With r2SCAN+rVV10, we obtain for an isolated slab with 6 metal-atom layers built from bulk P21/c ZrO2 in the (-111) orientation (2 Zr of the second cation layer replaced by Dy, with 1 O vacancy, per 44 Å² cell, no adsorbates) (remark: this method missed its lab check; includes a move of the O vacancy to the surface) a Dy segregation energy relative to the film center, negative when favorable of -0.550 eV per Dy.